Relaxed structures from a DFT study of these cases:
- an O vacancy with added H near the interface of orthorhombic Hf0.5Zr0.5O2(100) on amorphous Al2O3
- an O vacancy near the interface of orthorhombic Hf0.5Zr0.5O2(100) on amorphous Al2O3

They can include metastable forms and reference structures, such as a clean host or a free molecule. Learned potentials proposed many of the starting structures, and made any amorphous part.

A periodic cell (Al54HHf25O180Zr25, charge +3), relaxed in r2SCAN:
285
Lattice="11.3069 0 0 0.0483 11.343 0 0 0 24.4208" pbc="T T T"
O 7.108 4 0.045
O 6.197 1.611 0.085
O 3.618 8.175 0.109
O 7.551 8.688 0.107
O 4.49 10.77 0.1
O 1.393 3.413 0.17
O 4.679 4.505 0.206
O 8.686 6.137 0.186
O 10.081 10.094 0.367
O 8.944 2.171 0.465
O 11.131 6.467 0.468
O 1.814 10.981 0.505
Zr 6.42 11.118 0.963
Zr 1.911 1.647 1.141
Zr 4.145 6.41 1.075
Zr 8.866 4.228 1.172
Zr 11.093 8.395 1.268
Hf 1.082 5.051 1.444
Hf 9.871 0.625 1.542
Hf 5.525 3.037 1.464
Hf 7.553 7.239 1.53
Hf 3.262 9.738 1.469
O 3.789 1.831 1.794
O 8.178 10.946 1.96
O 10.655 4.037 2.062
O 1.558 8.599 2.057
O 5.916 6.202 2.241
O 9.45 7.913 2.415
O 0.411 1.132 2.493
O 2.805 5.636 2.522
O 5.101 10.213 2.473
O 7.306 3.41 2.553
O 6.064 1.222 2.689
O 3.869 8.001 2.727
O 1.631 3.398 2.782
O 8.365 5.673 2.783
O 10.599 10.242 2.823
O 0.373 6.402 3.073
O 7.109 8.547 3.104
O 2.649 10.948 3.106
O 9.392 1.77 3.196
O 4.88 3.948 3.209
Zr 4.356 0.639 3.735
Zr 8.822 9.665 3.724
Zr 11.154 2.884 3.795
Zr 2.121 7.425 3.795
Zr 6.6 5.118 3.875
Hf 7.562 1.839 4.078
Hf 3.079 4.08 4.123
Hf 9.889 6.362 4.081
Hf 5.335 8.66 4.094
Hf 0.814 10.897 4.094
O 3.177 2.02 4.619
O 10.004 4.335 4.649
O 0.949 8.858 4.632
O 7.717 11.117 4.611
O 5.457 6.612 4.692
O 0.15 1.273 5.128
O 2.415 5.82 5.126
O 9.22 8.09 5.088
O 4.69 10.389 5.121
O 6.942 3.528 5.186
O 5.807 1.301 5.364
O 1.313 3.545 5.407
O 8.1 5.827 5.379
O 3.563 8.122 5.372
O 10.361 10.369 5.402
O 8.85 2.018 5.814
O 4.355 4.288 5.835
O 11.138 6.559 5.799
O 6.632 8.846 5.798
O 2.089 11.073 5.825
Zr 1.955 1.781 6.415
Zr 8.756 4.08 6.419
Zr 4.227 6.361 6.414
Zr 11.015 8.628 6.393
Zr 6.516 10.901 6.394
Hf 9.988 0.613 6.716
Hf 5.502 2.872 6.747
Hf 0.969 5.136 6.728
Hf 7.774 7.419 6.714
Hf 3.261 9.691 6.739
O 6.088 6.258 7.247
O 3.795 1.709 7.29
O 10.591 3.975 7.296
O 1.544 8.564 7.285
O 8.335 10.806 7.291
O 0.462 1.101 7.74
O 2.74 5.645 7.716
O 7.274 3.401 7.767
O 9.539 7.943 7.764
O 5.057 10.19 7.79
O 6.162 1.143 8.03
O 8.462 5.668 7.993
O 3.905 7.943 7.996
O 10.674 10.192 8.008
O 1.62 3.377 8.054
O 9.409 1.756 8.474
O 4.91 3.974 8.49
O 0.381 6.274 8.457
O 7.18 8.507 8.459
O 2.692 10.801 8.496
Zr 4.399 0.58 9.038
Zr 6.643 5.15 9.021
Zr 2.12 7.374 9.008
Zr 11.111 2.86 9.056
Zr 8.884 9.697 9.057
Hf 0.828 10.818 9.293
Hf 7.617 1.857 9.41
Hf 3.106 4 9.356
Hf 9.89 6.381 9.364
Hf 5.388 8.579 9.377
O 5.387 6.536 9.829
O 3.211 1.966 9.938
O 0.942 8.807 9.924
O 7.726 11.154 9.941
O 10.064 4.357 9.999
O 0.191 1.184 10.317
O 2.455 5.719 10.25
O 7.031 3.582 10.358
O 9.298 8.109 10.427
O 4.745 10.335 10.486
O 8.075 5.877 10.56
O 3.533 8.056 10.65
O 10.316 10.427 10.622
O 5.768 1.345 10.719
O 1.311 3.483 10.726
O 6.745 8.861 11.029
O 8.899 2.003 11.166
O 4.37 4.207 11.235
O 11.133 6.608 11.202
O 2.109 10.917 11.197
Zr 1.881 1.574 11.524
Zr 4.125 6.26 11.621
Zr 6.576 10.863 11.647
Zr 8.634 4.143 11.668
Zr 11.065 8.753 11.655
Hf 0.827 5.058 11.908
Hf 7.885 7.403 11.964
Hf 3.377 9.549 12.036
Hf 10.042 0.616 12.173
Hf 5.32 2.711 12.227
O 5.945 6.718 12.371
O 10.468 4.119 12.665
O 2.389 5.955 12.745
O 8.469 10.692 12.696
O 3.418 1.952 12.776
O 1.544 8.547 12.798
H 5.172 9.821 12.862
O 0.415 1.645 12.951
O 7.1 3.317 12.987
O 8.327 5.701 13.131
O 9.633 8.093 13.142
O 11.164 10.357 13.107
O 6.02 0.767 13.233
O 3.904 7.764 13.392
O 7.284 8.353 13.772
O 9.449 1.953 13.926
O 1.38 3.903 13.901
O 3.005 10.392 13.914
Al 10.983 2.979 13.961
Al 5.646 7.628 13.954
O 4.426 3.767 14.144
Al 2.16 7.181 14.054
Al 8.648 9.522 14.075
Al 2.884 2.9 14.181
Al 1.263 9.928 14.179
Al 7.936 2.688 14.385
O 0.337 6.413 14.499
Al 10.175 7.366 14.741
Al 7.72 5.672 14.778
O 5.955 6.03 14.846
Al 6.353 0.321 14.894
Al 4.48 5.112 15.232
Al 4.085 9.889 15.231
O 1.71 8.453 15.295
O 7.751 10.55 15.271
Al 0.982 4.978 15.408
O 2.799 5.826 15.357
O 10.042 9.066 15.387
O 6.951 1.816 15.508
O 8.122 4.093 15.452
O 5.246 8.527 15.476
O 2.301 2.147 15.561
O 10.829 3.871 15.604
O 0.824 10.982 15.625
O 8.907 6.615 15.734
O 5.013 11.287 15.851
Al 1.637 0.943 16.533
Al 11.012 9.998 16.561
Al 9.406 3.945 16.692
O 3.178 9.955 16.719
O 4.451 4.844 16.981
Al 6.115 8.155 17.02
Al 2.174 8.609 17.014
Al 8.201 10.301 16.963
Al 7.325 1.985 17.203
O 1.187 5.243 17.228
O 9.073 2.299 17.311
O 7.854 8.622 17.324
O 6.636 6.459 17.439
O 9.801 10.9 17.424
Al 2.941 5.649 17.499
Al 4.325 11.055 17.571
O 7.265 0.287 17.749
Al 8.556 6.881 17.657
O 0.438 1.368 17.775
O 3.115 7.372 17.791
O 0.671 9.164 17.799
O 2.81 0.752 17.869
Al 5.944 4.856 17.935
O 5.359 9.438 17.939
O 6.461 3.209 17.977
O 8.975 5.066 17.991
Al 10.08 1.157 18.274
O 10.32 7.135 18.271
Al 0.235 5.862 18.598
O 5.055 0.293 19.07
Al 1.63 1.123 19.187
O 3.11 5.361 19.323
Al 11.322 8.347 19.293
Al 6.901 0.116 19.473
O 1.222 7.03 19.484
Al 5.01 9.241 19.628
O 5.844 4.952 19.696
O 7.982 6.811 19.727
O 10.194 2.159 19.79
O 1.67 2.873 19.751
O 10.856 4.768 19.789
Al 3.073 7.254 19.775
O 3.224 9.22 19.849
O 8.815 0.204 19.945
Al 9.048 5.159 19.925
O 4.998 7.501 19.886
O 0.519 11.198 19.973
O 9.811 8.92 20.126
O 4.446 2.837 20.345
O 8.114 3.73 20.329
Al 3.055 3.893 20.255
O 6.833 1.633 20.376
Al 0.085 3.233 20.427
Al 6.305 6.471 20.352
O 6.44 10.029 20.379
O 2.734 0.564 20.528
Al 4.41 1.089 20.487
Al 6.258 3.371 20.453
Al 8.608 1.989 20.637
Al 2.047 10.255 20.747
Al 10.252 10.601 20.653
O 0.807 8.953 20.962
Al 8.898 7.716 21.131
O 9.317 5.993 21.571
O 3.029 7.183 21.807
O 4.984 0.307 21.989
O 2.524 4.304 21.95
O 7.744 8.715 22.041
O 0.22 2.777 22.13
O 6.426 6.27 22.092
Al 6.302 10.327 22.128
O 6.25 3.526 22.275
O 8.746 2.07 22.397
O 0.456 6.352 22.435
Al 0.27 8.12 22.399
O 2.765 10.099 22.426
O 10.287 10.586 22.405
Al 2.129 5.905 22.639
O 5.298 8.904 22.569
Al 3.592 8.562 22.802
Al 1.795 2.987 22.924
O 9.865 7.997 22.874
Al 3.622 0.139 23.133
Al 6.597 7.797 23.124
Al 10.068 5.991 23.29
O 2.729 1.608 23.4
Al 7.315 2.499 23.414
Al 10.192 2.474 23.412
Al 6.045 4.987 23.392
Al 8.85 9.6 23.401
O 7.435 10.882 23.393
O 10.022 4.222 23.776
O 0.798 8.938 23.83
Al 0.254 10.699 23.807
O 11.142 1.111 24.236
O 2.391 5.847 24.382
O 5.956 6.681 24.354

A periodic cell (Al54HHf25O180Zr25, net moment 1 μB), relaxed in r2SCAN:
285
Lattice="11.3069 0 0 0.0483 11.343 0 0 0 24.4208" pbc="T T T"
O 6.201 1.592 0.089
O 7.109 3.969 0.058
O 3.616 8.183 0.104
O 7.508 8.707 0.113
O 4.488 10.767 0.087
O 1.394 3.412 0.167
O 4.689 4.482 0.214
O 8.62 6.128 0.153
O 10.076 10.088 0.368
O 8.954 2.175 0.463
O 11.127 6.457 0.508
O 1.816 10.991 0.507
Zr 6.421 11.096 0.944
Zr 4.141 6.389 1.05
Zr 1.913 1.65 1.139
Zr 8.865 4.263 1.148
Zr 11.097 8.33 1.224
Hf 1.074 5.072 1.416
Hf 9.868 0.624 1.538
Hf 5.541 3.043 1.454
Hf 7.544 7.221 1.5
Hf 3.252 9.732 1.458
O 3.79 1.821 1.791
O 8.171 10.949 1.953
O 10.654 4.027 2.054
O 1.548 8.595 2.055
O 5.929 6.166 2.222
O 9.443 7.924 2.409
O 0.411 1.137 2.485
O 2.797 5.638 2.522
O 5.091 10.21 2.461
O 7.312 3.411 2.558
O 6.066 1.214 2.692
O 3.866 7.998 2.723
O 1.632 3.397 2.779
O 8.371 5.676 2.788
O 10.578 10.272 2.839
O 0.374 6.399 3.093
O 7.097 8.541 3.101
O 2.643 10.944 3.105
O 9.39 1.765 3.199
O 4.876 3.936 3.211
Zr 4.353 0.642 3.719
Zr 8.81 9.661 3.706
Zr 11.148 2.893 3.779
Zr 2.117 7.428 3.786
Zr 6.591 5.131 3.864
Hf 7.556 1.847 4.067
Hf 3.073 4.085 4.111
Hf 9.883 6.372 4.073
Hf 5.33 8.654 4.085
Hf 0.804 10.899 4.086
O 3.171 2.021 4.612
O 9.998 4.34 4.646
O 0.942 8.859 4.633
O 7.715 11.118 4.607
O 5.438 6.613 4.691
O 0.145 1.278 5.118
O 2.41 5.823 5.127
O 9.216 8.098 5.087
O 4.687 10.389 5.106
O 6.936 3.533 5.183
O 5.801 1.305 5.357
O 1.31 3.55 5.404
O 8.093 5.837 5.381
O 3.553 8.126 5.373
O 10.364 10.372 5.412
O 8.843 2.024 5.813
O 4.348 4.29 5.836
O 11.128 6.562 5.807
O 6.626 8.846 5.799
O 2.086 11.079 5.818
Zr 1.953 1.785 6.407
Zr 8.746 4.086 6.414
Zr 4.228 6.364 6.409
Zr 11.008 8.632 6.396
Zr 6.513 10.905 6.383
Hf 9.981 0.618 6.709
Hf 5.5 2.873 6.741
Hf 0.965 5.141 6.726
Hf 7.769 7.425 6.719
Hf 3.256 9.698 6.733
O 3.792 1.71 7.28
O 10.584 3.978 7.289
O 6.084 6.264 7.255
O 1.537 8.57 7.286
O 8.33 10.81 7.281
O 0.452 1.109 7.723
O 2.735 5.652 7.716
O 7.265 3.41 7.762
O 9.534 7.945 7.766
O 5.05 10.197 7.767
O 6.163 1.146 8.017
O 8.457 5.673 7.996
O 3.897 7.949 7.994
O 10.663 10.202 8.014
O 1.611 3.385 8.053
O 9.399 1.759 8.471
O 4.901 3.971 8.488
O 0.373 6.279 8.457
O 7.177 8.518 8.464
O 2.677 10.808 8.478
Zr 4.405 0.577 9.037
Zr 6.635 5.145 9.021
Zr 2.119 7.375 9.012
Zr 11.101 2.864 9.052
Zr 8.864 9.728 9.077
Hf 0.825 10.819 9.286
Hf 7.611 1.832 9.428
Hf 3.101 3.996 9.367
Hf 9.883 6.399 9.364
Hf 5.384 8.57 9.377
O 5.37 6.524 9.828
O 3.179 1.956 9.915
O 0.931 8.805 9.917
O 7.723 11.156 9.943
O 10.06 4.369 9.988
O 0.198 1.19 10.288
O 2.428 5.717 10.252
O 7.031 3.58 10.357
O 9.28 8.123 10.435
O 4.678 10.298 10.424
O 8.066 5.883 10.561
O 10.321 10.436 10.631
O 5.718 1.371 10.696
O 1.299 3.484 10.728
O 3.519 8.043 10.658
O 6.685 8.834 11.06
O 8.908 2.015 11.165
O 4.341 4.212 11.225
O 11.124 6.613 11.199
O 2.093 10.91 11.195
Zr 1.865 1.569 11.52
Zr 4.129 6.258 11.623
Zr 8.636 4.15 11.664
Zr 11.066 8.763 11.662
Zr 6.466 10.829 11.706
Hf 0.831 5.069 11.902
Hf 7.869 7.403 11.97
Hf 3.399 9.578 12.024
Hf 10.002 0.598 12.195
Hf 5.331 2.699 12.221
O 5.938 6.694 12.391
O 10.473 4.125 12.655
O 2.39 5.958 12.747
O 8.492 10.69 12.741
O 3.397 1.973 12.759
O 1.537 8.541 12.804
O 0.401 1.642 12.947
O 7.104 3.364 12.981
O 8.348 5.703 13.132
O 9.643 8.092 13.138
H 5.198 9.872 13.051
O 11.176 10.361 13.108
O 6.002 0.915 13.241
O 3.905 7.773 13.406
O 7.32 8.268 13.825
O 9.44 1.97 13.92
Al 10.979 2.983 13.95
O 1.374 3.906 13.899
O 2.986 10.407 13.91
Al 2.16 7.19 14.048
Al 5.649 7.61 13.97
Al 8.635 9.503 14.086
Al 2.874 2.897 14.178
O 4.409 3.77 14.154
Al 1.265 9.923 14.178
Al 7.921 2.696 14.372
O 0.329 6.404 14.491
Al 10.17 7.356 14.736
Al 6.365 0.302 14.839
Al 7.721 5.677 14.775
O 5.953 6.009 14.863
Al 4.471 5.11 15.239
Al 4.132 9.892 15.175
O 1.682 8.444 15.299
O 7.746 10.524 15.282
O 8.121 4.092 15.449
Al 0.977 4.979 15.404
O 2.79 5.83 15.359
O 10.04 9.052 15.394
O 6.992 1.778 15.496
O 5.253 8.5 15.494
O 2.288 2.135 15.551
O 10.825 3.868 15.601
O 0.814 10.973 15.628
O 8.914 6.603 15.742
O 5.038 11.29 15.834
Al 1.628 0.935 16.527
Al 11.014 9.98 16.565
Al 9.401 3.94 16.695
O 3.205 9.946 16.666
O 4.434 4.849 16.988
Al 6.116 8.142 17.032
Al 2.19 8.619 17.002
Al 8.201 10.29 16.968
Al 7.331 1.973 17.187
O 1.178 5.244 17.227
O 9.079 2.293 17.323
O 7.853 8.612 17.337
O 6.636 6.447 17.448
O 9.804 10.886 17.425
Al 2.931 5.659 17.501
Al 4.332 11.048 17.545
O 7.275 0.28 17.748
Al 8.558 6.871 17.675
O 0.432 1.363 17.775
O 3.12 7.378 17.786
O 0.691 9.171 17.807
O 2.798 0.721 17.858
O 6.448 3.205 17.905
Al 5.94 4.84 17.928
O 5.36 9.437 17.938
O 9 5.068 17.994
Al 10.075 1.144 18.293
O 10.324 7.154 18.263
Al 0.221 5.867 18.596
O 5.058 0.314 19.04
Al 1.631 1.116 19.179
O 3.11 5.362 19.323
Al 11.331 8.347 19.304
Al 6.894 0.124 19.463
O 1.22 7.026 19.475
Al 5.014 9.233 19.626
O 1.68 2.871 19.745
O 5.849 4.936 19.689
O 7.984 6.81 19.72
O 10.213 2.157 19.8
O 10.862 4.767 19.794
Al 3.065 7.254 19.776
O 3.228 9.219 19.844
O 8.832 0.214 19.925
O 5.002 7.493 19.874
Al 9.048 5.151 19.964
O 0.523 11.197 19.973
O 9.813 8.918 20.136
O 4.453 2.84 20.347
O 8.116 3.722 20.318
Al 3.063 3.894 20.256
Al 6.309 6.459 20.345
O 6.835 1.631 20.376
Al 0.097 3.237 20.429
O 6.443 10.032 20.359
O 2.743 0.562 20.515
Al 4.419 1.091 20.471
Al 6.279 3.377 20.491
Al 8.615 2.009 20.633
Al 2.05 10.253 20.746
Al 10.256 10.599 20.659
O 0.812 8.955 20.968
Al 8.902 7.706 21.15
O 9.314 6.002 21.576
O 3.033 7.186 21.799
O 2.526 4.31 21.944
O 4.993 0.301 21.971
O 7.737 8.711 22.045
O 0.23 2.779 22.132
O 6.413 6.257 22.081
Al 6.319 10.312 22.11
O 6.244 3.512 22.297
O 8.754 2.065 22.396
O 0.466 6.359 22.434
Al 0.273 8.117 22.407
O 2.775 10.108 22.415
O 10.284 10.591 22.405
O 5.291 8.903 22.543
Al 2.127 5.914 22.645
Al 3.588 8.566 22.801
Al 1.805 2.996 22.925
O 9.868 8.003 22.897
Al 3.634 0.143 23.119
Al 6.582 7.787 23.113
Al 10.057 6.008 23.297
O 2.74 1.613 23.388
Al 7.319 2.486 23.417
Al 10.193 2.477 23.415
Al 6.051 4.977 23.406
Al 8.842 9.595 23.407
O 7.44 10.889 23.373
O 10.032 4.23 23.772
O 0.816 8.947 23.824
Al 0.248 10.689 23.815
O 11.145 1.108 24.232
O 5.918 6.691 24.334
O 2.412 5.845 24.373

A periodic cell (Al54HHf25O180Zr25, charge +2, net moment 1 μB), relaxed in r2SCAN:
285
Lattice="11.3069 0 0 0.0483 11.343 0 0 0 24.4208" pbc="T T T"
O 6.216 1.58 0.095
O 7.116 3.958 0.053
O 3.625 8.182 0.108
O 7.49 8.732 0.137
O 4.499 10.768 0.1
O 1.397 3.41 0.175
O 4.7 4.482 0.232
O 8.622 6.133 0.157
O 10.079 10.094 0.371
O 8.989 2.177 0.485
O 11.133 6.459 0.516
O 1.827 10.985 0.521
Zr 6.443 11.071 0.928
Zr 1.927 1.646 1.135
Zr 8.874 4.26 1.138
Zr 4.148 6.386 1.05
Zr 11.106 8.337 1.216
Hf 1.081 5.072 1.408
Hf 9.888 0.623 1.532
Hf 5.552 3.027 1.451
Hf 7.548 7.221 1.502
Hf 3.264 9.728 1.459
O 3.8 1.812 1.812
O 8.187 10.954 1.973
O 10.66 4.04 2.071
O 1.562 8.585 2.054
O 5.927 6.192 2.256
O 9.456 7.918 2.412
O 0.425 1.135 2.492
O 2.804 5.633 2.526
O 5.104 10.201 2.476
O 7.321 3.404 2.555
O 6.078 1.205 2.7
O 3.884 7.988 2.73
O 1.647 3.388 2.783
O 8.378 5.67 2.794
O 10.604 10.259 2.834
O 0.389 6.393 3.102
O 7.116 8.545 3.109
O 2.659 10.935 3.123
O 9.412 1.759 3.211
O 4.889 3.935 3.213
Zr 4.369 0.629 3.715
Zr 8.823 9.668 3.687
Zr 11.16 2.891 3.767
Zr 2.128 7.426 3.765
Zr 6.603 5.114 3.851
Hf 9.903 6.366 4.049
Hf 7.573 1.828 4.054
Hf 3.084 4.074 4.098
Hf 5.349 8.649 4.082
Hf 0.817 10.901 4.076
O 3.205 2.023 4.64
O 0.966 8.863 4.632
O 7.737 11.113 4.625
O 10.015 4.344 4.656
O 5.488 6.609 4.757
O 0.176 1.281 5.13
O 2.436 5.818 5.131
O 9.242 8.088 5.084
O 4.703 10.373 5.132
O 6.952 3.509 5.178
O 5.819 1.276 5.369
O 1.325 3.552 5.409
O 8.075 5.819 5.393
O 3.554 8.124 5.36
O 10.376 10.379 5.406
O 8.875 2.026 5.814
O 4.394 4.302 5.843
O 11.15 6.558 5.809
O 6.672 8.855 5.792
O 2.092 11.076 5.84
Zr 1.961 1.787 6.4
Zr 8.78 4.068 6.381
Zr 4.194 6.362 6.365
Zr 11.048 8.639 6.366
Zr 6.539 10.879 6.386
Hf 10.021 0.626 6.7
Hf 5.51 2.842 6.712
Hf 0.972 5.135 6.725
Hf 7.863 7.441 6.672
Hf 3.266 9.699 6.728
O 3.81 1.677 7.298
O 10.603 3.97 7.303
O 1.536 8.581 7.306
O 8.364 10.848 7.296
O 6.03 6.584 7.458
O 7.276 3.392 7.741
O 2.743 5.622 7.728
O 0.481 1.112 7.753
O 9.614 7.933 7.77
O 5.074 10.135 7.817
O 3.821 7.909 7.932
O 6.175 1.127 8.039
O 8.455 5.672 7.965
O 10.709 10.211 8.002
O 1.642 3.364 8.063
O 7.33 8.564 8.394
O 9.427 1.761 8.484
O 4.926 3.952 8.467
O 0.38 6.248 8.483
O 2.714 10.795 8.514
Zr 4.413 0.57 9.006
Zr 6.688 5.051 8.996
Zr 2.087 7.373 9.019
Hf 5.514 8.142 9.031
Zr 8.939 9.742 9.032
Zr 11.125 2.872 9.054
Hf 0.847 10.828 9.306
Hf 7.644 1.823 9.417
Hf 3.122 4.011 9.353
Hf 9.877 6.402 9.365
O 3.245 1.956 9.948
O 5.349 6.33 9.871
O 10.06 4.373 10.009
O 0.932 8.803 9.954
O 7.757 11.147 9.965
O 0.191 1.199 10.327
O 7.07 3.567 10.342
O 2.44 5.716 10.259
O 9.239 8.143 10.444
O 8.048 5.89 10.534
O 3.59 8.05 10.601
O 10.334 10.44 10.627
O 1.315 3.484 10.723
H 5.255 9.629 10.724
O 4.652 10.45 10.688
O 5.82 1.356 10.759
O 6.524 8.855 10.873
O 8.91 2.01 11.18
O 11.093 6.62 11.205
O 2.053 10.921 11.207
O 4.339 4.175 11.265
Zr 1.902 1.583 11.517
Zr 4.09 6.259 11.636
Zr 8.63 4.161 11.669
Zr 11.014 8.76 11.673
Zr 6.655 10.918 11.716
Hf 0.801 5.06 11.899
Hf 7.793 7.427 11.932
Hf 3.259 9.493 12.058
Hf 10.087 0.647 12.171
Hf 5.288 2.702 12.263
O 5.905 6.722 12.374
O 10.444 4.129 12.681
O 2.344 5.98 12.737
O 8.497 10.72 12.706
O 3.403 1.936 12.815
O 1.484 8.524 12.826
O 0.436 1.665 12.951
O 7.098 3.298 12.983
O 8.271 5.743 13.104
O 11.153 10.362 13.121
O 9.57 8.102 13.155
O 5.976 0.73 13.275
O 3.87 7.775 13.392
O 7.184 8.489 13.651
O 9.47 1.943 13.924
O 1.364 3.925 13.889
O 2.988 10.38 13.921
Al 10.99 2.987 13.976
Al 5.611 7.64 13.953
Al 2.117 7.17 14.085
Al 8.637 9.533 14.08
Al 2.854 2.907 14.202
O 4.404 3.77 14.165
Al 1.234 9.933 14.218
Al 7.954 2.676 14.38
O 0.304 6.417 14.519
Al 7.698 5.66 14.774
O 5.937 6.039 14.842
Al 10.145 7.374 14.754
Al 6.339 0.307 14.936
Al 4.456 5.126 15.246
Al 4.072 9.897 15.25
O 2.773 5.835 15.333
O 1.685 8.456 15.316
O 7.739 10.536 15.286
O 8.147 4.09 15.427
Al 0.968 4.982 15.424
O 10.038 9.075 15.386
O 6.974 1.803 15.498
O 5.234 8.529 15.482
O 2.231 2.173 15.57
O 10.825 3.866 15.615
O 0.8 10.994 15.642
O 8.847 6.648 15.711
O 4.986 11.302 15.874
Al 1.597 0.965 16.558
Al 10.995 10.003 16.584
Al 9.4 3.934 16.713
O 3.156 9.961 16.726
O 4.412 4.862 16.989
Al 6.085 8.15 17.044
Al 2.159 8.613 17.04
Al 8.181 10.295 16.985
Al 7.316 1.989 17.202
O 1.175 5.256 17.235
O 9.062 2.293 17.335
O 7.825 8.62 17.336
O 6.608 6.456 17.444
O 9.777 10.896 17.431
Al 2.92 5.658 17.547
Al 4.292 11.065 17.593
O 7.239 0.29 17.741
Al 8.527 6.883 17.695
O 0.401 1.365 17.8
O 3.121 7.38 17.788
O 0.661 9.182 17.818
O 2.781 0.763 17.877
O 6.426 3.224 17.897
Al 5.915 4.855 17.94
O 5.334 9.448 17.942
O 8.982 5.081 17.982
Al 10.046 1.141 18.334
O 10.303 7.166 18.257
Al 0.203 5.882 18.597
O 5.04 0.31 19.072
Al 1.609 1.135 19.205
O 3.103 5.373 19.348
Al 11.311 8.356 19.314
Al 6.882 0.135 19.468
O 1.211 7.041 19.465
Al 5.008 9.247 19.638
O 5.831 4.947 19.697
O 7.969 6.817 19.719
O 10.203 2.184 19.818
O 1.668 2.89 19.755
O 10.845 4.786 19.794
Al 3.057 7.269 19.797
O 8.838 0.236 19.898
O 4.993 7.506 19.882
O 3.219 9.233 19.851
Al 9.034 5.162 19.971
O 0.51 11.206 19.986
O 9.794 8.927 20.142
O 4.445 2.844 20.35
O 8.097 3.738 20.322
Al 3.056 3.899 20.272
O 6.834 1.642 20.378
Al 0.089 3.262 20.443
Al 6.294 6.467 20.357
O 6.454 10.033 20.359
O 2.725 0.576 20.536
Al 4.401 1.099 20.494
Al 6.263 3.386 20.493
Al 8.608 2.032 20.642
Al 10.246 10.607 20.665
Al 2.038 10.262 20.757
O 0.799 8.96 20.971
Al 8.89 7.714 21.156
O 9.301 6.012 21.581
O 3.02 7.195 21.802
O 4.994 0.302 21.981
O 2.528 4.311 21.958
O 0.23 2.786 22.141
O 6.4 6.264 22.093
O 7.731 8.714 22.062
Al 6.321 10.31 22.111
O 6.224 3.516 22.298
O 8.746 2.074 22.406
O 0.461 6.358 22.438
Al 0.27 8.116 22.409
O 2.769 10.114 22.426
O 10.271 10.596 22.411
O 5.285 8.908 22.547
Al 2.123 5.916 22.649
Al 3.582 8.57 22.805
Al 1.806 2.994 22.931
O 9.867 8.007 22.91
Al 3.638 0.142 23.131
Al 6.572 7.793 23.125
Al 10.055 6.013 23.296
O 2.749 1.615 23.405
Al 7.295 2.486 23.395
Al 10.196 2.478 23.419
Al 6.054 4.978 23.411
Al 8.847 9.6 23.408
O 7.444 10.895 23.372
O 10.038 4.235 23.777
O 0.82 8.949 23.823
Al 0.254 10.691 23.809
O 11.163 1.105 24.229
O 2.419 5.847 24.376
O 5.934 6.687 24.354
